We ran r2SCAN on an In atom (bonded to 5 O; to 6 O without the defect; 2.55 Å from the defect) at an O vacancy holding one H (charge -1; as H on metal; the missing O was bonded to 2 In, 1 Ga and 1 Zn; nearest metals Zn at 1.8 Å, Ga at 1.9 Å, In at 2.0 Å, In at 2.6 Å and In at 3.8 Å) in amorphous InGaZnO4 of low density (5.24 g/cm³) (remark: such values missed their lab check, which had only other elements; a learned potential made the glass; it may ionize in a larger cell; metals trap two of the electrons, and in HSE06 such forms are almost never as stable as charge +1) and found that its C_Q(¹¹⁵In) is -242 MHz and its asymmetry parameter η of the electric field gradient tensor is 0.46. We ran r2SCAN on an In atom (bonded to 6 O; 2.46 Å from the defect) at interstitial H (charge -1; as H on metal; nearest metals In at 1.8 Å, In at 2.2 Å, In at 2.5 Å, In at 3.0 Å and In at 3.1 Å) in amorphous oxide of In and Ga in the atomic ratio 3:1 (remark: such values missed their lab check, which had only other elements; a learned potential made the glass; usually not the lowest form at this charge) and found that its C_Q(¹¹⁵In) is -187 MHz and its asymmetry parameter η of the electric field gradient tensor is 0.80. When an In atom (bonded to 6 O at 2.10 to 2.32 Å) (the lower in coupling of 2 such) in amorphous mixed oxide of indium, gallium and zinc in the atomic proportions 4:2:3 (non-defective cell, melt-quench realization 5) is calculated with HSE06 on r2SCAN geometries (remark: such values missed their lab check, which had only other elements; a learned potential made the glass), the C_Q(¹¹⁵In) is -205 MHz. When an In atom (bonded to 6 O; 3.39 Å from the defect) at an O vacancy (charge 0; the missing O was bonded to 1 In and 2 Ga; nearest metals Ga at 1.6 Å, In at 1.7 Å, Ga at 2.4 Å, Zn at 2.6 Å and In at 3.4 Å) in amorphous mixed oxide of indium, gallium and zinc in the atomic proportions 3:1:1 is calculated with LAK on r2SCAN geometries (remark: such values missed their lab check, which had only other elements; a learned potential made the glass), the C_Q(¹¹⁵In) is 167 MHz. We ran r2SCAN on an In atom (bonded to 6 O; 3.98 Å from the defect) at interstitial H (charge -1; as a hydroxyl; nearest metals Ga at 2.4 Å, In at 2.6 Å, Zn at 2.7 Å, In at 2.7 Å and In at 2.9 Å) in amorphous In-Ga-Zn oxide (In:Ga:Zn = 3:1:2) (remark: such values missed their lab check, which had only other elements; a learned potential made the glass; metals trap two of the electrons, and in HSE06 such forms are almost never as stable as charge +1; includes a lasting rearrangement of the glass) and found that its C_Q(¹¹⁵In) is -139 MHz and its asymmetry parameter η of the electric field gradient tensor is 0.53. When an In atom (bonded to 6 O; to 5 O without the defect; 1.65 Å from the defect) at an O vacancy (charge +2; the missing O was bonded to 3 In; nearest metals In at 1.7 Å, In at 2.3 Å, In at 2.4 Å, In at 3.1 Å and In at 3.3 Å) in amorphous mixed oxide of indium, gallium and zinc in the atomic proportions 10:1:1 is calculated with LAK on r2SCAN geometries (remark: such values missed their lab check, which had only other elements; a learned potential made the glass; includes a lasting rearrangement of the glass), the C_Q(¹¹⁵In) is 261 MHz. When an In atom (neighbours O at 2.02, 2.16, 2.19, 2.21 and 2.25 Å; nearest metal Ga at 2.96 Å; 2.54 Å from the defect) at an O vacancy (charge +2; the missing O was bonded to 3 In and 1 Ga; nearest metals In at 2.1 Å, In at 2.5 Å, In at 2.5 Å, Ga at 2.8 Å and Ga at 3.7 Å) in amorphous mixed oxide of indium, gallium and zinc in the atomic proportions 3:2:1 is calculated with r2SCAN (remark: such values missed their lab check, which had only other elements; a learned potential made the glass), the C_Q(¹¹⁵In) is -330 MHz and the asymmetry parameter η of the electric field gradient tensor is 0.30. When an In atom (bonded to 6 O; to 5 O without the defect; 2.87 Å from the defect) at an O vacancy holding two H (charge +2; as one H on metal and a hydroxyl; the missing O was bonded to 4 In; nearest metals In at 2.0 Å, In at 2.1 Å, In at 2.4 Å, In at 2.6 Å and In at 3.5 Å) in amorphous oxide of In and Zn in the atomic ratio 1:1 is calculated with HSE06 on r2SCAN geometries (remark: such values missed their lab check, which had only other elements; a learned potential made the glass), the C_Q(¹¹⁵In) is -150 MHz.